1. bare TiN(100) compared with a-Si3N4 terminated by 4.3 NH2 and 4.3 NH groups per nm², initial uptake of (benzene)(1,3-cyclohexadiene)ruthenium after the inhibitor bis(dimethylamino)dimethylsilane (100 Pa; a layer with a one-molecule gap in each cell wherever it stays), under 10 Pa of precursor: transition-state theory on rev-vdW-DF2//r2SCAN+rVV10 (no better than guessing on published processes) (remark: this method missed its lab check on sticking probabilities; first steps on ideal surfaces, not a film's selectivity; one patch of a glass that a learned potential made; the limits are for a further step that takes 1 s or no time; the slab has a lower form; this approach missed its lab check on selectivity; uptake on Si3N4 may be too low; uptake on TiN(100) is rough) lower limit of log10 of the uptake rate on TiN(100) over that on Si3N4 (150 °C) 16.0, lower limit of log10 of the uptake rate on TiN(100) over that on Si3N4 (250 °C) 13.8, lower limit of log10 of the uptake rate on TiN(100) over that on Si3N4 (350 °C) 12.1, upper limit of log10 of the uptake rate on TiN(100) over that on Si3N4 (150 °C) 21.7, upper limit of log10 of the uptake rate on TiN(100) over that on Si3N4 (250 °C) 21.2, upper limit of log10 of the uptake rate on TiN(100) over that on Si3N4 (350 °C) 19.5